Computed values

[r2SCAN+rVV10] P21/c Hf0.5Zr0.5O2, εxx = εyy = -2% referred to the polar phase's (011) plane, this phase's own lowest-energy orientation, one SQS realization, Hf16Zr16O64: ECN(Hf) = 6.5, mean bond length of hafnium atoms = 2.128 angstrom, ECN(Zr) = 6.5, mean bond length of zirconium atoms = 2.141 angstrom, ECN(O) = 3.3, mean bond length of oxygen atoms = 2.137 angstrom
[r2SCAN+rVV10] polar orthorhombic (Pca21) HfO2, εxx = εyy = -1% referred to the polar phase's (111) plane, this phase's own lowest-energy orientation: ECN(Hf) = 6.8, mean bond length of hafnium atoms = 2.125 angstrom, ECN(O) = 3.4, mean bond length of oxygen atoms = 2.123 angstrom